Computed values

AuCu5In2 (space group I4/mmm) by PBEsol+D3(BJ) => formation energy 0.0 eV atom⁻¹
ScTaN2 (space group P63/mmc) by r2SCAN meta-GGA => formation energy -1.9 eV atom⁻¹